DFT results

DFT-r2SCAN gives MgHf2Co2Ir2Al (space group P-4m2) a single-crystal elastic constant C11 of 297 GPa, a single-crystal elastic constant C12 of 100 GPa, a single-crystal elastic constant C13 of 137 GPa, a single-crystal elastic constant C33 of 257 GPa, a single-crystal elastic constant C44 of 104 GPa and a single-crystal elastic constant C66 of 61.6 GPa.
DFT-r2SCAN gives monoclinic Li3In(BO3)2 (space group P2_1/c) an electron DOS effective mass of 0.62 mₑ, an effective density of states at the conduction band edge at 300 K of 1.2e+19 per cm³, an energy separation to the next conduction band of 0.95 eV, a hole effective mass mh* of 6.0 mₑ, a density-of-states mass md* for holes of 9.3 mₑ and a valence-band effective DOS at 300 K of 7.2e+20 per cm³.
DFT-r2SCAN gives ScMoB2 (space group Amm2) a Vzz at the Sc nucleus of -0.63 ×10²¹ V/m², an EFG asymmetry parameter η at the Sc site of 0.02, an unsigned quadrupole coupling constant (QCC) of Sc of 3.36 MHz, a maximum scandium nuclear quadrupole resonance (NQR) frequency of 0.720 MHz, a Vzz at the Mo nucleus of -5.62 ×10²¹ V/m² and an EFG asymmetry parameter η at the Mo site of 0.00.
r²SCAN + SOC predicts that layered perovskite lanthanum dititanate (space group P2_1) has a valence-band spin splitting of 2 meV and a CB spin splitting of 0.00 meV.
DFT-r2SCAN predicts that tetragonal LaYbOs2Si2 (space group P4mm) has an interband contribution to ε2 at 3 eV of 11 and an interband contribution to ε2 at 5 eV of 8.6.
DFT-r2SCAN gives tetragonal ZrVPt6 (space group P4/mmm) an unscreened free-electron (Drude) plasma energy of 3.37 eV, an opaque-surface solar absorptance α_sol of 41 %, a visible light transmittance of a 10 nm film of 12 %, a spectral width of the hyperbolic regime of 0.00 eV and an average interband contribution to Im(ε) in the 800–2500 nm range of 32.
r²SCAN+rVV10 gives monoclinic Cu(SO4)2 (space group C2/m) a mh* along c of 3.2 mₑ and a mh* (⊥ bc plane) of 35 mₑ.
DFT-r2SCAN gives Sr2Pt (space group Pnnm) an atomic volume of 37.7 Å^3/atom.
DFT-r2SCAN gives anatase-type tin dioxide an average Bader volume per Sn atom of 10.2 Å³ and an average Bader volume per O atom of 15.3 Å³.
r²SCAN+rVV10 predicts that BaHI (space group P4/nmm) has an effective mass of electrons in the (001) plane of 0.40 mₑ and an electron effective mass me* along the c direction of 0.84 mₑ.
r²SCAN+rVV10 predicts that beta-uranyl hydroxide has an occupation n_6d per U atom of 1.7, a mean energy of the filled uranium 6d states measured from the valence band edge of -2.76 eV, an occupation n_5f per U atom of 2.6, a mean energy of the filled uranium 5f states measured from the valence band edge of -1.30 eV, an occupation n_2p per O atom of 4.6 and a mean energy of the filled oxygen 2p states measured from the valence band edge of -2.12 eV.
DFT-r2SCAN gives tetragonal Ca2Cu3ZnAl4 (space group P-4m2) a theoretical Eg of 0.00 eV.
DFT-r2SCAN predicts that monoclinic La2Mg3Pd2 (space group C2/m) has an average Bader volume per La atom of 26.7 Å³, an average Bader volume per Mg atom of 12.1 Å³ and an average Bader volume per Pd atom of 38.8 Å³.
DFT-HSE06 predicts that monoclinic Sc4TiO4Se4 (space group C2/m) has a theoretical direct band gap of 0.79 eV, a theoretical band gap in the presence of spin-orbit coupling of 0.63 eV and a theoretical min. direct gap (incl. SOC) of 0.73 eV.
r²SCAN+rVV10 gives K2OsCl4F2 (space group I4/mmm) an Os-site μ_spin magnitude (incl. SOC) of 0.91 μ_B.
r²SCAN+U gives trigonal AgPuF6 (space group P-31c) a Js of 0.24 T.
r²SCAN+rVV10 gives K3NaU3S8 (space group R-3m) a Js of 0.17 T.
DFT-r2SCAN predicts that monoclinic calcium tungstate (space group P2/c) has a single-crystal elastic constant C44 of 44.8 GPa, a single-crystal elastic constant C55 of 56.9 GPa, a single-crystal elastic constant C66 of 30.1 GPa, a single-crystal elastic constant C15 of -5.2 GPa, a single-crystal elastic constant C25 of -43.3 GPa and a single-crystal elastic constant C35 of 9.5 GPa.
DFT-r2SCAN predicts that monoclinic CrFe2SnC (space group C2/m) has a Cr-site μ_spin magnitude (incl. SOC) of 2.25 μ_B and a Fe-site μ_spin magnitude (incl. SOC) of 2.40 μ_B.
DFT-r2SCAN predicts that monoclinic Ca5Au2 (space group C2/c) has a partial DOS of Ca 3d states at EF per eV and Ca atom of 0.60 and a partial DOS of Au 5d states at EF per eV and Au atom of 0.036.
r²SCAN+rVV10 gives rhombohedral calcium bismuthide (space group R-3c) a splitting of the top two valence bands of 0.18 eV.
DFT-r2SCAN gives tetragonal palladium(II) selenide (space group P4_2/m) a single-crystal elastic constant C16 of -11.3 GPa.
DFT-r2SCAN predicts that orthorhombic Zr3WN6 (space group Cmc2_1) has a Vzz at the W nucleus of -35.6 ×10²¹ V/m² and an EFG asymmetry parameter η at the W site of 0.04.
DFT-r2SCAN predicts that monoclinic Nb7As4 (space group C2/m) has an atomic volume of 17.1 Å^3/atom.